Simulation summary

Compound; Space group; System; Method; Remark; Result
Nb (columbium); Im-3m; vacancy-mediated Na diffusion, on Nb's site, paired with a vacancy of Nb; PBEsol on r2SCAN geometries; not checked against measurements; "migration barrier (in all three dimensions) 0.74 eV; top of the highest hop in which the guest moves (above the lowest guest-vacancy pair) 0.10 eV; solute-vacancy binding energy (positive if they attract) 0.58 eV"
a-InGaZnO (In:Ga:Zn = 1:1:4); -; "O atom (bonded to 4 Zn; 3.12 Å from the defect) at interstitial H (charge -1; as a hydroxyl; nearest metals Zn at 2.5 Å, Zn at 2.7 Å, Zn at 2.8 Å, Zn at 2.8 Å and Ga at 3.0 Å)"; HSE06 on r2SCAN geometries; "such values missed their lab check; a learned potential made the glass; metals trap two of the electrons, and in HSE06 such forms are almost never as stable as charge +1"; quadrupole coupling C_Q of ¹⁷O -2.25 MHz
Al3 Ni2; P-3m1; vacancy-mediated Mo diffusion, on Al's site, paired with a vacancy of Al; optB86b-vdW on r2SCAN geometries; the same calculation in r2SCAN missed its lab check; activation energy of diffusion at a fixed vacancy concentration 0.76 eV
alpha-aluminium oxide; R-3c; Ni in an interstitial position (Ni_i), net spin 0 μB at charge 0 and 1 μB at charge -1; HISS; "one charge is never the lowest (negative U); such values missed their lab check"; "vertical photoionization energy (electron release from charge -1) 2.50 eV; vertical emission energy if radiative (hole capture at charge -1) 6.95 eV"